compound & symmetry & system & theory & remark & result \\
\hline
non-crystalline In–Ga–Zn oxide with [In]:[Ga]:[Zn] = 4:2:3 & - & O atom (neighbours Ga at 1.89 Å (which has 4 O), Ga at 2.11 Å (5 O), In at 2.16 Å (5 O), Zn at 2.17 Å (4 O); 1.68 Å from the defect) at an O vacancy (charge +2; the missing O was bonded to 1 In, 1 Ga and 1 Zn; nearest metals Zn at 2.0 Å, Ga at 2.5 Å, In at 2.5 Å, Zn at 3.2 Å and Ga at 3.6 Å) & LAK on r²SCAN geometries & such values missed their lab check; a learned potential made the glass & nuclear quadrupole coupling constant C_Q of ¹⁷O 2.58 MHz; quadrupolar asymmetry parameter ηQ 0.49 \\
NH2/δ-Ni2Si(100), Ni-terminated surface (lattice constants c > a > b) & - & 1.05 nm² cell & r²SCAN+rVV10//rev-vdW-DF2 & not checked against measurements; the surface itself rearranges; may be far too high, as forms that rebuild the surface were set aside & E_form per adsorbate (mean, 13.4 nm⁻², reference states NH3(g), H2(g)) -0.03 eV \\
non-crystalline In–Ga–Zn oxide with [In]:[Ga]:[Zn] = 2:1:1 & - & O atom (of a hydroxyl; neighbours In at 2.13 Å (which has 4 O), In at 2.39 Å (6 O), In at 2.57 Å (6 O); H at 0.968 Å; 0.97 Å from the defect) at interstitial H (charge +1; as a hydroxyl; nearest metals In at 2.6 Å, In at 2.8 Å, In at 2.8 Å, In at 3.0 Å and Ga at 3.1 Å) & LAK on r²SCAN geometries & such values missed their lab check; a learned potential made the glass & nuclear quadrupole coupling constant C_Q of ¹⁷O -6.85 MHz; quadrupolar asymmetry parameter ηQ 0.70 \\
gaseous InF3(C2H4) & - & - & PBE0-D3(BJ) & - & r(In-F) between the central atom and the ligand 1.941 Å; r(In-C) between the central atom and the ligand 2.644 Å; intrinsic atomic orbital charge on the central In 1.63 e; q(In) of the central atom from Bader analysis 2.01 e \\
In-Ga-O in the amorphous phase (In:Ga at. ratio 1:5) & - & Ga atom (neighbours O at 1.84, 1.85, 1.86 and 1.87 Å; nearest metal Ga at 3.07 Å; 4.65 Å from the defect) at an O vacancy (charge +1; the missing O was bonded to 1 In and 2 Ga; nearest metals Ga at 1.5 Å, Ga at 2.0 Å, In at 2.5 Å, Ga at 3.3 Å and Ga at 3.6 Å) & HSE06 on r²SCAN geometries & a learned potential made the glass; this form is never the stable one in HSE06 & l = 0 component of the spin population in the atom's PAW augmentation sphere 0.002 electrons; spin-up minus spin-down p occupancy of the atom's PAW sphere 0.001 electrons; d component of the site-projected spin magnetisation (PAW sphere) 0.001 electrons \\
gas-phase reaction RhCp(chd) + NH3 → Rh(NH2)(chd) + CpH & - & chd: 1,3-cyclohexadiene & transition-state theory on ωB97M(2)//ωB97M-V & not checked against measurements; the saddle lies below the separated products; the barrier from the reactants' complex may be much higher & log10(k_obs/s⁻¹) under pseudo-first-order conditions, 100 Pa co-reactant, 200 °C -17.5; log10(k_obs/s⁻¹) under pseudo-first-order conditions, 100 Pa co-reactant, 300 °C -14.0; log10(k_obs/s⁻¹) under pseudo-first-order conditions, 100 Pa co-reactant, 400 °C -11.6 \\
H2O2 on Si(100)-(2×1) with each dimer atom capped by a single F & - & coverage 0.85 per nm², intact & r²SCAN+rVV10 & not checked against measurements; at best metastable, as a reacted form is lower in r2SCAN+rVV10 & adsorbate binding energy Eb (more negative = stronger binding) -0.51 eV \\
NbRh & Pmma & r2SCAN structure, axes b < c < a & r²SCAN + SOC + Boltzmann transport with a constant relaxation time & the same calculation in r2SCAN missed its lab check on Hall coefficients for a constant mean free path & ordinary Hall effect (OHE) coefficient in a weak a-axis magnetic field at 295 K (negative for electrons) 0.949 ×10⁻¹⁰ m³/C; initial slope dρ_H/dB of the ordinary Hall resistivity for B ∥ b at 295 K (negative if electron-like) 1.99 ×10⁻¹⁰ m³/C; weak-field ordinary Hall constant at 295 K for a c-axis field (positive if hole-like) 1.54 ×10⁻¹⁰ m³/C; ordinary Hall coefficient R0 in the weak-field limit at 295 K, averaged over directions (negative for electron-like carriers) 1.50 ×10⁻¹⁰ m³/C \\
hydroxylated α-Al2O3(0001), with 15.3 bridging OH per nm² & - & reaction O-H* + Hf(NEtMe)4 → O-Hf(NEtMe)3* + HNEtMe (first ligand exchange), 1.37 nm² cell & r²SCAN+rVV10 & this method missed its lab check on barriers; includes a rearrangement after desorption & energetic span δE, max(Ej − Ei) with state j after state i, desorption included 0.48 eV \\
reaction of H3O⁺(aq) with the low-k SiOCH model cluster SiF3-CH3 that hydrolyzes the Si–C bond & - & 3 further explicit waters, etchant at 1 mol/L, associative path & ωB97M-V/SMD//B3LYP-D4 & this method missed its lab check; probably too high, as the hydronium must stay beside the bond & Gibbs free energy barrier at 25 °C (largest rise from the reactants or any preceding minimum) 185.1 kJ/mol; log10 of the per-bond transition state theory rate in s⁻¹ at 25 °C in 1 M etchant -19.6; Eyring log(k2/M⁻¹ s⁻¹) per bond at 25 °C and infinite dilution -19.6 \\
gas-phase reaction CoCp(CO)2 + H2O → Co(OH)(CO)2 + CpH & - & - & PBE0-D3(BJ) & not checked against measurements; a ground state's spin is unsure & ΔH_298K for the reaction 149.4 kJ/mol; molar reaction entropy Δ_rS_m at 298 K and 1 bar 69 J/(mol K) \\
gaseous CH3CO⁺ & - & singlet, cation of: acetyl radical & ωB97X-D3(BJ) & - & r(C–H) 1.097 Å; carbon–carbon distance 1.435 Å; r(C–O) 1.111 Å \\